Task: estimate the DFT-PBEsol result for the band of the O-H stretch of hydrogen-bonded OH bonded to two Al (one mode per cell) at the reacting site before the step O-H* + Hf(OMe)4 → O-Hf(OMe)3* + MeOH on hydroxylated α-Al₂O₃(0001) with a bridging OH density of 15.3 nm⁻² (lateral cell size 1.4 nm²).
Answer: mean length of the stretching bonds 0.989 Å

Q: What does r²SCAN+rVV10 give for the reaction MoOF4 → MoOF3* + F* at a full inhibitor layer of butanethiol (bound by BuSH → C4H9S* + ½ H2; 5.9 per nm²), less one molecule per cell, on bare Mo(110) (1.54 nm² cell) (remark: not checked against measurements; the inhibitors move aside, over an unknown barrier; the top may be a constrained point on the way into the layer)?
A: The transition-state energy (relative to the separated reactants) is -1.37 eV.

Task: estimate the r²SCAN+rVV10 result for the reaction Si-C + HF → Si-F + H-C of one molecule with one Si-C bond in amorphous silicon oxycarbide with 9% C and no H (modelled as Si42C10O64) (at one 2.05 Å bond picked for a low transition state, with the attacked Si bonded to 2 O and 2 C, and the leaving C to 4 Si at angles of 100°, 101° and 113° to the bond) (remark: this method missed its lab check on reaction energies; the glass is a bond-switching model).
Answer: free energy of reaction (each gas at 1 bar, 25 °C) -0.94 eV, free energy of reaction (each gas at 1 bar, 400 °C) -0.33 eV and free energy of reaction (each gas at 1 bar, 900 °C) 0.48 eV

Task: estimate the r²SCAN+rVV10 on rescaled r²SCAN geometries result for H migration by the interstitial mechanism in Mo2C (space group Pbcn) (remark: not checked against measurements).
Answer: migration barrier for diffusion along [001] (without zero-point energy) 0.57 eV and migration barrier for diffusion along [001] (with zero-point energy from r2SCAN) 0.64 eV

Q: What does r²SCAN+rVV10 give for wurtzite GaN with 16.7% Ca and 16.7% Ti on the cation sublattice (stress-free, Ga₃₂Ca₈Ti₈N₄₈ SQS supercell, one configuration)?
A: The volume per cation site is 24.72 Å³, the c/a ratio is 1.589 and the mean internal parameter u is 0.3835.

Q: What does PBE0-D3(BJ)//ωB97X-D3(BJ) give for gaseous WO2 (name: tungsten dioxide)?
A: The electronic energy of the triplet relative to the singlet is 0.14 eV.

Q: What does r²SCAN+rVV10 give for the removal of one surface atom as H2O(g) on InGaZnO₄ (amorphous, initially bare) after HBr adsorption to a surface coverage of 12.0 per square nanometer (lateral cell area of 1.16 nm²) (remark: not checked against measurements; a rebuilt layer, which a real surface needn't reach; an upper bound; one patch of a glass that a learned potential made)?
A: The removal energy (at the easiest site found, with any ligands taken from the surface) is 0.93 eV.

Q: What does a collision-limit estimate on PBE0-D3(BJ) give for the gas-phase reaction Ta(NtBu)(OiPr)3 → Ta(NtBu)(OiPr)2 + OiPr (remark: not checked against measurements)?
A: The log10 of an upper bound on the high-pressure rate constant in s⁻¹ (200 °C) is -30.0, the log10 of an upper bound on the high-pressure rate constant in s⁻¹ (300 °C) is -21.0 and the log10 of an upper bound on the high-pressure rate constant in s⁻¹ (400 °C) is -14.6.

Q: What does a collision-limit estimate on r²SCAN-D4//PBE0-D3(BJ) give for the gas-phase reaction CH3F → CH3 + F (remark: not checked against measurements)?
A: The log10 of an upper bound on the high-pressure rate constant in s⁻¹ (200 °C) is -31.7, the log10 of an upper bound on the high-pressure rate constant in s⁻¹ (300 °C) is -23.2 and the log10 of an upper bound on the high-pressure rate constant in s⁻¹ (400 °C) is -17.1.

Q: What does r²SCAN+rVV10 give for a single Ir adatom at an A step (with a square microfacet) of Cu(111) (remark: this method missed its lab check on barriers; the adatom is metastable, as it's lower once it enters or rearranges the surface)?
A: The hopping barrier on the upper terrace is 0.137 eV, the hopping barrier along the step's foot is 0.624 eV, the barrier for descending the step by a hop, from its upper edge is 1.211 eV, the Ehrlich-Schwoebel barrier by a hop (descent saddle less terrace saddle) is 0.875 eV, the barrier for descending the step by exchange, from its upper edge is 0.017 eV and the Ehrlich-Schwoebel barrier by exchange (descent saddle less terrace saddle) is -0.319 eV.

Task: estimate the DFT-PBEsol result for wurtzite-type ZnO with beryllium substituted on 8.33% of the cation sites ((0001)-oriented film at +2% biaxial strain, single Zn₄₄Be₄O₄₈ special quasirandom structure) (remark: not checked against measurements).
Answer: longitudinal sound speed along c at open circuit 6.21 km/s

Q: What does DFT-r2SCAN give for the Σ27 (115)[1-10] symmetric tilt grain boundary in CsCl-type NiAl?
A: The radius of the largest interstitial hole, to the nearest nucleus is 2.03 Å.

Q: What does DFT-r2SCAN give for an unsupported 0.68-nm-thick nanosheet with (11-20) faces, made of Ru (ruthenium) (space group P6₃/mmc) (5 monolayers) (remark: magnetic here, unlike the bulk, perhaps spuriously)?
A: The relaxed interlayer spacing (layers 1 and 2 from the top) is 1.240 Å, the relaxed interlayer spacing (layers 2 and 3 from the top) is 1.362 Å and the relaxed interlayer spacing (layers 3 and 4 from the top) is 1.362 Å.

Task: estimate the r²SCAN+rVV10 result for the band of the bend of SiH bonded to three Si (2 modes per cell) at the reacting site after the step N-H* + SiMe3(NMe2) → N-SiMe3* + HNMe2 on Si(100)-(2×1), with one NH2 and one H on each dimer, and every NH2 on the same side of the row (1.2 nm² cell) (remark: the product may have lower forms).
Answer: harmonic wavenumber (intensity-weighted mean) 615 cm-1 and harmonic wavenumber with D in place of H 456 cm-1

Q: What does rev-vdW-DF2 give for Sb_Si in RhSi(011) (MnP type, Si termination, depth 4.2 Å) (shortest axis b, longest axis c) (remark: this method missed its lab check on pure metals)?
A: The substitution energy (Sb taken from gaseous SbH3 minus 3/2 H2, Si returned to solid Si) is -0.11 eV.

Q: What does ωB97M-V//ωB97X-D3(BJ) give for the fragmentation of gaseous MnOF⁺ to MnO⁺ and a neutral F atom (remark: not checked against measurements; spin-contaminated)?
A: The dissociation energy at 0 K is 3.03 eV.

Q: What does r²SCAN ΔSCF on r²SCAN+rVV10 geometries give for a Hf atom (bonded to 3 N and 5 C, and to 2 O of the surface) of intact adsorbed HfCp(NMe2)3 on pristine monoclinic ZrO₂(-111) (adsorption density 0.75 nm⁻²) (remark: its lab check passed, but had no case like this; its calibration, in a metal, may not carry over; less sure for a transition metal in a compound)?
A: The core-level Hf 4f7/2 binding energy (from the vacuum level of the adsorbate-free surface, calibrated to one measured line) is 21.11 eV.

Q: What does RPBE give for interstitial F (Fᵢ) diffusion in α-tantalum (path: the lowest for long-range travel)?
A: The migration barrier is 0.40 eV.

Task: estimate the HSE06-D3(BJ)//r²SCAN+rVV10 with a ωB97M-V cluster correction result for the etch step (*Ge)3GeCl + HF(g) → (*Ge)3GeF + HCl(g) (HF replacing Cl) on Ge(111), with one Cl on each top Ge atom (1.25 nm² cell) (remark: not checked against measurements).
Answer: adsorption energy before reaction (negative if bound) -0.12 eV, reaction energy (from the separated reactants to the separated products) 0.40 eV, reaction energy (from the separated reactants to the adsorbed products, before desorption) 0.18 eV and desorption energy of the gaseous product 0.22 eV

Task: estimate the HSE06 ΔSCF on r²SCAN+rVV10 geometries result for a B atom (in B2H5; bonded to 3 H and B, and to O of the surface) of the adsorbed product of the step O-H* + B2H6 → O-B2H5* + H2 on α-cristobalite SiO₂(101) surface with 4.9 single silanol groups per nm² (adsorption density 0.61 nm⁻²) (remark: its lab check passed, but had no case like this; the product may have lower forms).
Answer: core-level B 1s binding energy (from the vacuum level of the adsorbate-free surface, calibrated to one measured line) 197.55 eV

Task: estimate the ωB97M-V//ωB97X-D3(BJ) result for the gas-phase F-loss channel [CHF₂CF₂CH₂F]⁺ → [CHF₂CF₂CH₂]⁺ (isomerized) + F (parent molecule: 1,1,2,2,3-pentafluoropropane) (remark: not checked against measurements).
Answer: dissociation energy at 0 K 1.33 eV

Q: What does HSE06 (partly with r²SCAN force constants) + T-matrix and Boltzmann transport give for substitutional H in C (carbon) (space group Fd-3m) (RTA at 300 K, 1×10²⁰ cm⁻³ defects in the +1 charge state, H displaced from the lattice site on relaxation, without phonon–carrier scattering) (remark: the same calculation in r2SCAN missed its lab check on dopants that give free carriers; from a small supercell, whose images affect the defect strongly)?
A: The phonon frequency (below which 50% of the heat is carried) is 5.5 THz and the phonon mean free path (below which 50% of the heat is carried) is 1800 nm.

Task: estimate the HISS + one-dimensional multiphonon theory with HSE06 coupling result for C on O's site in β-Ga2O3 (space group C2/m) (on the O site with 3 Ga neighbours at a mean 1.87 Å, net spin 0 μB at charge +2 and 1 μB at charge +1, in a metastable form at charge +2) (remark: one charge is never the lowest (negative U); a lower electronic state was found; other routes probably dominate; depends on where the coupling is taken; such values missed their lab check badly, and real capture can be far faster).
Answer: direct multiphonon capture cross-section at 300 K (electron capture at charge +2) 1.1e-18 cm²

Task: estimate the HSE06-D3(BJ)//r²SCAN+rVV10 result for the reaction N-H* + Hf(MeCp)2Me(OMe) → N-Hf(MeCp)2Me* + MeOH (with that N pulled off the surface, so that the unit has no bond to the surface; Hf(MeCp)2Me(OMe) = methoxo(methyl)bis(methylcyclopentadienyl)hafnium) on AlN(0001), with NH2 on three in four of the top Al atoms and NH3 on the rest (1.00 nm² cell) (remark: r2SCAN+rVV10 missed its lab check on barriers; a higher saddle may lie on the way; the polar slab has an unscreened field).
Answer: activation barrier (from the adsorbed state) 2.57 eV and transition-state energy (relative to the separated reactants) 1.66 eV